Calculated properties

Formula	Space group	System	Functional	Remark	Result
the reactant complex of the gas-phase protolysis Al(CH3)3 + HN(CH3)2 → Al(N(CH3)2)(CH3)2 + CH4	-	singlet	ωB97X-D3(BJ)	-	entropy with respect to the infinitely separated reactants (298 K, 1 bar) -167.1 J/(mol K); Σq_Hirshfeld (atoms of reactant 1) -0.33 e
Ru(CH₃C(CH)C(CH₂)CH₃)(CO)₃ surface species on the (101̄1) facet of Ru	-	-	rev-vdW-DF2	some starts fell apart, so it may be short-lived	longest carbon-carbon bond length in the adsorbate 1.51 Å; longest intra-adsorbate C-O bond length 1.31 Å
polar o-phase (Pca21) HfO₂ (001) film with 6 layers of metal ions and vacuum on both sides	-	P along [001], 1×2 supercell, 2 each of OH⁻ on the (+) polar surface and H⁺ on the (−) polar surface, Hf-site doping with 1 Ba plus 1 O vacancy per 52 Å² supercell, Ba in cation layer 1 counted from the (+) surface	r2SCAN+rVV10	not checked against measurements; sensitive to the arrangement of H; the k-mesh can miss a band edge	IP of the P+ surface 6.71 eV; ionization potential of the negatively polarized surface 5.40 eV; electron affinity χ of the positively poled surface 2.95 eV; electron affinity χ of the negatively poled surface 1.65 eV; theoretical band gap (counting any surface states) 3.8 eV
corundum (Al₂O₃)	-	Br_O defect, 1E20 defects/cc, defect charge +1, free-carrier scattering off	PBEsol (partly with r2SCAN force constants) + T-matrix and Boltzmann transport	the same calculation in r2SCAN missed its lab check on dopants that give free carriers; the defect's scattering is probably a little low	average phonon-defect scattering rate at 2 THz 1.2 ns⁻¹; average phonon-defect scattering rate at 3 THz 13 ns⁻¹; average phonon-defect scattering rate at 4 THz 160 ns⁻¹; average phonon-defect scattering rate at 6 THz 200 ns⁻¹; average phonon-defect scattering rate at 8 THz 150 ns⁻¹; average phonon-defect scattering rate at 12 THz 170 ns⁻¹
bare TiN(100)	-	C atom (in C3H9Si; bonded to 3 H and Si; one of 3 alike) of the adsorbed product of the step SiMe3(NMe2) → SiMe3* + NMe2*, coverage 0.86 per nm²	r2SCAN ΔSCF on r2SCAN+rVV10 geometries	not checked against measurements; the product may have lower forms	C 1s XPS binding energy shift due to initial-state effects, relative to C attached to 3 H and Si in N-(trimethylsilyl)dimethylamine (TMSDMA) vapor, with the surface's pre-adsorption work function added 0.45 eV
the aqueous equilibrium [Ca(H2O)8]²⁺ + C2H4NO2⁻ ⇌ [Ca(C2H4NO2)(H2O)5]⁺ + 3 H2O	-	ligand, in any protonation state: glycinate	PBE0-D3(BJ)/SMD//B3LYP-D4 with 12 explicit outer waters	the same calculation in ωB97M-V/SMD missed its lab check; the method's mean absolute error on like measurements is 2.2 log units	log10 of the complex formation constant at 25 °C 3.6
S on W's site in free-standing monolayer WSSe (Janus 2H)	-	-	HSE06	such sites, shapes and spins missed their lab check	overall spin moment when the charge is +1 1 Bohr magnetons; overall spin moment when the charge is 0 0.0 Bohr magnetons; overall spin moment when the charge is -1 1 Bohr magnetons; overall spin moment when the charge is -2 0.0 Bohr magnetons
tetragonal (P42/nmc) Hf0.5Zr0.5O2 with Gd on 3.12% of the cation sites and F on 1.56% of the anion sites	-	stress-free, one quasi-random Zr16Hf15GdO63F cell	PBEsol	not checked against measurements	shortest axis of the pseudocubic unit cell 5.070 Å; intermediate pseudocubic lattice parameter 5.072 Å; maximum pseudocubic lattice parameter 5.185 Å
ZnInGaO₄	No. 160	Li_In defect, ordered host, 1×10²⁰ defects per cm³ in charge state -2, excluding free-carrier scattering	HSE06 (partly with r2SCAN force constants) + T-matrix and Boltzmann transport	the same calculation in r2SCAN missed its lab check on dopants that give free carriers; the defect's scattering is probably a little low; the real, disordered material conducts heat much less well; rough, as an atom is too loosely held to be harmonic	average phonon-defect scattering rate at 0.5 THz 0.078 ns⁻¹; average phonon-defect scattering rate at 1 THz 1.1 ns⁻¹; average phonon-defect scattering rate at 1.5 THz 4.9 ns⁻¹; average phonon-defect scattering rate at 2 THz 12 ns⁻¹; average phonon-defect scattering rate at 3 THz 68 ns⁻¹; average phonon-defect scattering rate at 4 THz 100 ns⁻¹
Al	No. 225	Au substituting for Al at an intrinsic stacking fault (ISF) on (111), referenced to the corresponding site in the bulk crystal	r2SCAN (VASP)	not checked against measurements	relative energy of the site with local hexagonal stacking at a distance of 1.2 Å from the middle of the fault 0.019 eV; relative energy of the site with local cubic stacking at a distance of 3.5 Å from the middle of the fault 0.078 eV; relative energy of the site with local cubic stacking at a distance of 5.8 Å from the middle of the fault -0.033 eV; relative energy of the site with local cubic stacking at a distance of 10.4 Å from the middle of the fault -0.009 eV
third transition state in the aqueous cleavage of the Ta-O bond of TaO(OH)2-OTaO(OH)2 (a cluster model of Ta2O5) by HO2⁻ (keeping its O-O bond)	-	3 further explicit waters, etchant at 1 mol/L, a path on which the metal first binds the new group; at this point: Ta-O forms and 2 H transfers	B3LYP-D4/C-PCM	-	r(Ta–O_leaving) 2.175 Å; imaginary frequency magnitude 180 cm-1; r(Ta–O, forming) 2.077 Å; angle of the bond being formed to the leaving-group bond 87 deg
polar orthorhombic (Pca21) ZrO₂ with Nd on 6.25% of the cation sites and compensating vacancies on 1.56% of the O sites	-	fully relaxed Zr₃₀Nd₂O₆₃ supercell, one special quasi-random structure	r²SCAN	not checked against measurements	VRH bulk modulus 192 GPa; Hill average of the shear modulus, μH 95 GPa
the gas-phase ion-pair formation e⁻ + MnOCl → MnCl⁺ + O⁻ + e⁻	-	-	B2GP-PLYP-D3(BJ)//ωB97X-D3(BJ)	not checked against measurements	thermochemical onset at 0 K 10.25 eV
BiScO₃ (perovskite)	-	R3c structure at its equilibrium lattice parameters	r2SCAN+rVV10	not checked against measurements	proportion of the valence band edge derived from oxygen states 0.79; proportion of the valence band edge derived from bismuth states 0.19; fractional contribution of bismuth to the conduction band edge 0.57; fractional contribution of oxygen to the conduction band edge 0.36; fractional contribution of scandium to the conduction band edge 0.06
atomic H adsorbate/Al₃Sc(111) (mixed Al/Sc termination)	-	-	r2SCAN+rVV10//rev-vdW-DF2	the same calculation in rev-vdW-DF2 missed its lab check	ΔE_form, H₂(g) reference -0.51 eV
α-cristobalite SiO2(101) with 4.9 single silanols per nm²	-	reaction O-Hf(C5H5)(NMe2)2* + O3 → O-Hf(NMe2)2(C5H5O3)* (oxidant's insertion; following O-H* + HfCp(NMe2)3 → O-Hf(C5H5)(NMe2)2* + HNMe2; the grafted Hf is bonded to one O of the surface), 1.63 nm² cell	HSE06-D3(BJ)//r2SCAN+rVV10	not checked against measurements	product energy referenced to the separated reactants -0.82 eV; best-site reaction energy, separated reactants to product (best of the sites found) -1.16 eV
plasma-free, thermal ALD of TiSi₂ on the Si-terminated (111) face of its C54 polymorph, dosing TiCl₄ before Si₂H₆	-	doses: 10 Pa for 2 s then 100 Pa for 10 s, with 5 s purges	a mean-field microkinetic model on optB88-vdW//rev-vdW-DF2 (worse than guessing on published processes)	this model missed its lab check; some by-products' volatility is assumed; saturation is unsure, as dense layers rebuild the surface; no growth of TiSi2; that may be false, as this functional puts deposition too far uphill	net areal density of Si atoms added per cycle at 100 °C 0.00 atoms/nm²; net areal density of Ti atoms added per cycle at 100 °C 0.00 atoms/nm²; net areal density of Si atoms added per cycle at 200 °C 0.044 atoms/nm²; net areal density of Ti atoms added per cycle at 200 °C 0.022 atoms/nm²; net areal density of Si atoms added per cycle at 300 °C 0.13 atoms/nm²; net areal density of Ti atoms added per cycle at 300 °C 0.064 atoms/nm²
reaction Ir(EtCp)(chd)* → Ir(cyclo[C(CHCH3)CHCHCHCH])(chd)* + H* on Ir(111) precovered with 1.2 (EtCp) per nm²	-	1.61 nm² cell, chd: 1,3-cyclohexadiene	optB88-vdW//rev-vdW-DF2	the same calculation in rev-vdW-DF2 missed its lab check on clean surfaces' barriers	transition-state energy relative to the adsorbed reactant 0.83 eV; change in transition-state energy from the clean surface, with both energies relative to the gas 0.30 eV
Pb₂ZrTiO₆	No. 160	Ga_Ti defect, atoms exchanged with reservoirs of the pure elements	r2SCAN with HSE06 band edges	not checked against measurements	formation energy ΔEf with the Fermi level at the center of the bandgap 4.39 eV; stable charge state q at midgap EF -1 e
SiI₂/Cu(111)	-	-	rev-vdW-DF2	this method missed its lab check on binding energies; some starts fell apart, so it may be short-lived	harmonic free energy of adsorption at 10 Pa and 200 °C -0.94 eV; harmonic free energy of adsorption at 10 Pa and 300 °C -0.67 eV; harmonic free energy of adsorption at 10 Pa and 400 °C -0.41 eV
a-HfO₂ (6.7 OH/nm²)	-	reaction O-H* + Hf(NEtMe)4 → O-Hf(NEtMe)3* + HNEtMe (Hf(NEtMe)4 = tetrakis(ethylmethylamido)hafnium) at a full inhibitor layer of aniline (bound by aniline + OH* → C6H6N* + H2O; 4.2 per nm²), less one molecule per cell,, surface cell area 1.19 nm², p = 10 Pa	transition-state theory on r2SCAN+rVV10	not checked against measurements; a surface atom is drawn up, over an unknown barrier; an unconfirmed saddle; crowded by its periodic images; one patch of a glass that a learned potential made; with estimated vibrations	log10(A / s⁻¹) for the reaction from the adsorbed state at 250 °C 12.2; decadic logarithm of the rate coefficient in s⁻¹ for reaction out of the adsorbed state at 250 °C 0.4
gas-phase dissociation GaH(NMe2) → Ga(NMe2) + H	-	-	PBE0-D3(BJ)//ωB97X-D3(BJ)	not checked against measurements	BDE at 0 K 1.30 eV
reaction 3 Al3Ti(s) + AlH3(N(CH3)3)(g) → AlN(s) + 3 TiC(s) + 9 Al(s) + 6 H2(g)	-	-	optB88-vdW//rev-vdW-DF2	this method missed its lab check, putting depositions too far uphill	ZPE-uncorrected reaction energy (electronic energies only) -2.82 eV; ΔG_rxn (200 °C, each gas at 1 bar) -6.68 eV; ΔG_rxn (300 °C, each gas at 1 bar) -7.26 eV; ΔG_rxn (400 °C, each gas at 1 bar) -7.85 eV
hydrogenated amorphous silicon carbonitride (SiCN:H) with 39% H (modelled as Si36N22C28H54)	-	reaction Si-CH3 + HBr → Si-Br + CH4 of one molecule with one Si-CH3 bond, at one 1.87 Å bond picked for a low product, with the attacked Si bonded to 2 N and 2 C, and the leaving C to 3 H and 1 Si at angles of 110°, 111° and 113° to the bond	r2SCAN+rVV10	the glass is a bond-switching model	change in zero-point energy on forming the prereaction complex from the gas-phase molecule and the empty glass 0.05 eV; ΔE_ZPE at the TS (vs. free gas + empty glass) 0.02 eV; zero-point vibrational energy correction to ΔE_rxn (from the separated molecule and glass, by-product taken out to the gas phase) 0.09 eV